Computed values

Task: estimate the r2SCAN meta-GGA result for an In atom (neighbours O at 2.02, 2.08, 2.12 and 2.15 Å; nearest metal Zn at 3.28 Å; 6.05 Å from the defect) at an O vacancy (charge +1; the missing O was bonded to 1 In, 1 Ga and 1 Zn; nearest metals In at 1.8 Å, Zn at 2.1 Å, Ga at 2.8 Å, In at 3.0 Å and Ga at 3.3 Å) in amorphous InGaZnO4 of low density (5.24 g/cm³) (remark: not checked against measurements; a learned potential made the glass; this method's Ga and In couplings were 30 to 70% too small in two measured radicals; the isotropic part lacks core polarization; this form is never the stable one in HSE06).
Answer: a$_{iso}$(¹¹⁵In) 43.0 MHz, principal ¹¹⁵In hyperfine coupling constant of least magnitude 42.7 MHz, principal ¹¹⁵In hyperfine coupling constant of intermediate magnitude 42.8 MHz and principal hyperfine parameter A$_{ii}$ of ¹¹⁵In (largest in magnitude) 43.4 MHz